Calculated properties

Within DFT-r2SCAN, Mn2TlAsS (space group I4mm) is found to have a computed E_g (direct) of 1.28 eV.
half-Heusler HfIrSb was studied in DFT-PBE, where its computed E_g (direct) equals 0.78 eV.
Within DFT-HSE06, RbSrLaI6 (space group P312) is found to have a computed E_g (direct) of 4.38 eV.
KAl(SO4)2 (space group P-3) was studied in DFT-HSE06, where its computed E_g (direct) equals 8.07 eV and its density equals 2.68 g cm⁻³. In the lab, KAl(SO4)2 (P321) shows a density of 2.75 g/cm³.